DFT results

[r²SCAN ΔSCF on r²SCAN+rVV10 geometries] hydroxyl-terminated bixbyite Y2O3(111) with 3.1 bridging OH groups per square nanometer, surface Y atom (bonded to 5 O, and to Cl of the adsorbate; 1.2 Å below the adsorbate-free surface's top heavy atom) beside reacted MoO2Cl2 (split into ClMoO2 (on O and Y) and Cl (on Y)), coverage 0.52 per nm² (remark: its lab check passed, but had no case like this; other products may be lower; less sure for a transition metal in a compound): core-level Y 3d5/2 binding-energy shift (relative to the substrate's own line) = 0.15 eV, initial-state part of the Y 3d5/2 shift (relative to the substrate's own line) = 0.14 eV, final-state (screening) part of the Y 3d5/2 shift (relative to the substrate's own line) = 0.01 eV